DFT results

SmZrN2 (space group R-3m) / PBEsol / average volume per atom: 13.5 A^3/atom
cubic cadmium sulfide(100) surface (space group F-43m) / r2SCAN+rVV10 / surface formation energy: 0.74 J m⁻²
Al2GeSe4 (space group R-3m) / r2SCAN / r2SCAN high-frequency relative permittivity: 7.69
CsBa3La4Au12Zn4 (space group P6/mmm) / r2SCAN / bulk elastic modulus: 54 GPa
BiAlTeO6 (space group P312) / r2SCAN / average volume per atom: 12.4 A^3/atom
CsZrTe2 (space group R-3m) / r2SCAN+rVV10 / bulk elastic modulus: 33 GPa
NaSr6O6F(-112) surface (space group P1) / PBEsol / surface formation energy: 0.54 J m⁻²
leiteite zinc metaarsenite / r2SCAN / G-modulus: 13 GPa / Young's modulus: 35 GPa
Zn8Hf12N9 (space group P-3) / r2SCAN / volumetric mass density: 11.67 g cm⁻³ / energy above the convex hull of competing phases: 98 meV/atom / atomization energy per atom: 5.72 eV per atom / D(EF): 0.31 per eV per atom
Sc4Hf3O12 (space group P-1) / r2SCAN / volumetric mass density: 6.73 g cm⁻³ / energy above the convex hull of competing phases: 102 meV/atom / atomization energy per atom: 7.38 eV per atom
Li2Ba2AgAsTe2 (space group P-3m1), neutral tellurium vacancy (V(Te)) / r2SCAN+rVV10 / vacancy-induced Δμ_tot: 0.03 Bohr magnetons
hexagonal iron monostannide(20-21) surface / r2SCAN / surface formation energy: 1.11 J m⁻²
CaFe2O4-type NaCrTiO4 / r2SCAN / G-modulus: 94 GPa / Young's modulus: 235 GPa
Sc2ZrO5 (space group Cmcm) / HSE06 / calculated min. direct gap: 6.36 eV / volumetric mass density: 4.03 g cm⁻³ / energy above the convex hull of competing phases: 3 meV/atom
Hf12O23(010) surface (space group P1) / r2SCAN / surface formation energy: 1.48 J m⁻²
KBa3Ag4 (space group Pmm2) / r2SCAN+rVV10 / volumetric mass density: 5.23 g cm⁻³ / atomization energy per atom: 2.68 eV per atom / D(EF): 0.687 per eV per atom